Simulation summary

Compound & Space group & System & Method & Remark & Result \\
\hline
orthorhombic CdHg$_4$SeTe$_4$ (010) & Imm2 & 9.1 Å film & DFT-LDA & - & electron affinity 4.49 eV \\
Sr3Ta2TiO9 & P-3m1 & neutral Ta vacancy, 30-atom cell & LAK & - & density of states within about 0.4 eV of the Fermi level 0.392 states/eV per atom \\
cubic WPt$_{12}$ & Im-3 & - & HSE06 hybrid DFT & doubtful: it includes the strain energy of another functional's geometry & formation energy -0.09 eV per atom \\
trigonal Nb$_3$CrAl$_2$C$_2$ & P3m1 & In$_{Al}$ defect (15-fold site), 1 in 8 & HSE06 hybrid DFT & - & density of states within about 0.4 eV of the Fermi level 0.311 states/eV per atom \\
Mn4Fe4Co & I4/mmm & - & MS0 & - & calculated band gap 0.00 eV \\
tetragonal Co$_3$CuAl$_4$ & P4/mmm & - & WC & - & density of states within about 0.4 eV of the Fermi level 0.417 states/eV per atom \\
Ba2BiAs5 & Cm & - & DFT (PBEsol) & - & density of states within about 0.4 eV of the Fermi level 0.196 states/eV per atom; energy of mixing from BaAs3 and BaBi3 in the C2/m structure 4.981 meV/atom \\
Hf3PtSe8 & C2/m & sheet, 2 layers & HSE06+D3 & - & mean distance to the nearest neighbour 2.602 Å; height between the outermost atoms 9.658 Å; mean spacing of the layers 6.374 Å \\
monoclinic Au$_6$AgIn$_3$ & P2$_1$/m & - & DFT (PBEsol) & - & bulk modulus 80 GPa \\
cubic ZrRhNiIn & F-43m & V$_{Rh}^{0}$ defect, 32-atom cell & optB88-vdW & - & density of states within about 0.4 eV of the Fermi level 0.766 states/eV per atom \\
rhombohedral Ta$_2$NbWC$_3$ & R3m & - & PET-MAD-S 1.6 (machine-learned potential) & - & lowest optical phonon at the zone centre (negative if imaginary) 56.71 cm⁻¹ \\
tetragonal TiPt$_6$Ga & P4/mmm & Au$_{Pt}$ defect (next to 2 Ga, 8 Pt and 2 Ti), 1 in 24 & r2SCAN meta-GGA & - & density of states within about 0.4 eV of the Fermi level 0.435 states/eV per atom \\
orthorhombic Sc$_3$CoCu$_2$ (010) & Cmmm & 20.2 Å film & HSE06 hybrid DFT & - & work function 3.63 eV \\
cubic ScNi$_2$ & Fd-3m & Zn$_{Ni}$ defect, 25% Zn & HSE03 & - & density of states within about 0.4 eV of the Fermi level 0.502 states/eV per atom \\
triclinic ZnIn$_4$Ga$_5$ & P1 & Ge$_{Ga}$ defect (site 2 of 5), 1 in 15 & BEEF-vdW & doubtful: it includes the strain energy of another functional's geometry & substitution energy 0.21 eV \\
tetragonal RhPt$_2$ (001) & I4$_1$/amd & 17.4 Å film & DFT (PBEsol) & - & density of states within about 0.2 eV of the Fermi level 1.798 states/eV per atom \\